Computed values

elementary step C2H6* → 2CH3* on Ti5Si3(0001) (Si/Ti-terminated); RPBE//rev-vdW-DF2 (remark: the program warned about an electronic state; its magnetic state may differ from rev-vdW-DF2's; the reactant is unbound in this method, so this means little); activation barrier from the adsorbed reactant: 1.91 eV
HfO2 (amorphous, 6.7 surface OH per nm²), C atom (bonded to 2 C and S) of intact adsorbed PhSH, adsorbed at a surface density of 0.84 × 10¹⁴ per cm²; HSE06 ΔSCF on r2SCAN+rVV10 geometries (remark: its lab check passed, but had no case like this; one small patch, and a learned potential made the glass); core-level C 1s binding energy (from the vacuum level of the adsorbate-free surface, calibrated to one measured line): 290.58 eV
RhCl adsorbed on Rh(111) precovered with 6.0 N per nm², 1.01 nm² cell; rev-vdW-DF2 (remark: this method missed its lab check on clean surfaces; the layer has a lower arrangement that the search missed); formation energy (against Rh(s), HCl(g) and H2(g)): 0.15 eV; change in adsorption energy from the clean surface (positive if weaker): -0.09 eV
amorphous InGaZnO4 of low density (5.24 g/cm³), O atom (of those within 4 Å) whose 1s level changes most at interstitial H (charge -1); DFT (r2SCAN) (remark: such values missed their lab check; a learned potential made the glass; some sites aren't minima in HSE06; some sites include a lasting rearrangement of the glass; most sites probably have a lower form); size of the quadrupole coupling C_Q of ¹⁷O (mean over the 3 sites where it's bonded to 1 In and 2 Ga): 5.10 MHz; size of the quadrupole coupling C_Q of ¹⁷O (mean over the 4 sites where it's bonded to 1 In, 1 Ga and 1 Zn): 4.22 MHz; size of the quadrupole coupling C_Q of ¹⁷O (mean over the 3 sites where it's bonded to 1 In, 1 Ga and 2 Zn): 3.16 MHz
an N vacancy near the interface of Si3N4 on the polar faces of GaN, 3.4 Å into the amorphous Si3N4 from interface 1, the Ga face, (0001), of GaN against Si3N4, total charge +2, reaction: H in the N vacancy → the vacancy + H on a nearby anion; hybrid DFT (HSE06) (remark: one path at one site in one model; not checked against measurements); reverse barrier: 1.91 eV
α-quartz silicon(IV) oxide (P3_221), O self-interstitial (O_i), charge -2, atom: Si with 5 O at 1.67 to 1.76 Å and 1 Si at 2.58 Å, 1.7 Å from the defect; DFT (r2SCAN); Bader charge of Si (ground state): 3.22 e; change in the Bader charge of Si (from the perfect crystal): -0.01 e
bare (0001) face of ruthenium, (ethylcyclopentadienyl)(pyrrolyl)ruthenium adsorbed on a full inhibitor layer of acetylacetone (enol) (bound by Hacac → C5H7O2* + ½ H2; 2.5 per nm²), less one molecule per cell,, slab cell with a surface area of 1.57 nm²; transition-state theory on r2SCAN+rVV10 (remark: not checked against measurements; with estimated vibrations); Arrhenius activation energy of molecular desorption (250 °C): 1.43 eV; log10 of the prefactor of molecular desorption in s⁻¹ (250 °C): 18.1; log10 of the rate constant of molecular desorption in s⁻¹ (150 °C): 1.1; log10 of the rate constant of molecular desorption in s⁻¹ (250 °C): 4.3; log10 of the rate constant of molecular desorption in s⁻¹ (350 °C): 6.5
a-InGaZnO (In:Ga:Zn = 3:1:2), metal with a share of the trapped electrons at interstitial H (charge -1; with two electrons trapped on metals); DFT (r2SCAN) (remark: such values missed their lab check, which had only other elements; a learned potential made the glass; most sites may ionize in a larger cell; some sites aren't minima in HSE06; some sites include a lasting rearrangement of the glass; most sites are probably less stable than at charge +1); size of the quadrupole coupling C_Q of ¹¹⁵In (mean over the 6 sites where it's bonded to 5 O): 156 MHz
pair of neutral He and Ni atoms in vacuum, lowest-energy electronic solution found, vs. two non-interacting atoms; scalar-relativistic ωB97M-V (remark: not checked against measurements); interaction energy (2 Å apart): 0.286 eV; interaction energy (2.2 Å apart): 0.212 eV; interaction energy (2.4 Å apart): 0.160 eV; interaction energy (2.6 Å apart): 0.117 eV; interaction energy (2.8 Å apart): 0.072 eV
gas-phase reaction Zr(SiMe3)Cl3 → ZrCl3 + SiMe3; ωB97M-V//PBE0-D3(BJ) (remark: not checked against measurements); bond dissociation enthalpy at 298 K: 233.2 kJ/mol; Gibbs energy of reaction at 298 K and 1 bar: 181 kJ/mol; Gibbs energy of reaction at 500 K and 1 bar: 144 kJ/mol; Gibbs energy of reaction at 700 K and 1 bar: 106 kJ/mol
clean Si(001)-2×1, reaction SiH3CH3(g) → SiH2CH3* + H* (dissociative adsorption; SiH2CH3 goes to the Sb atom and H to the Si atom) at the two atoms of one dimer (bare Si and bare Sb), 2.36 nm² cell; rev-vdW-DF2//r2SCAN+rVV10 (remark: not checked against measurements); adsorption energy before reaction (negative if bound): -0.45 eV; reaction energy (from the separated reactants to the product): -0.81 eV
zinc-blende SiGe (F-43m), Hf migration by the interstitial mechanism, an ordered alloy, path: the lowest for long-range travel, charge +1; DFT-PBEsol (remark: a change of spin could lower the barrier; not checked against measurements); migration barrier: 2.10 eV; migration volume (positive if pressure raises the barrier): 11.8 Å³; slope of the migration barrier with tensile biaxial strain in the (001) plane: -74 meV/%; slope of the migration barrier with tensile strain under uniaxial stress along [110] (minimum over orientations): -62 meV/%; slope of the migration barrier with tensile strain under uniaxial stress along [110] (maximum over orientations): -9 meV/%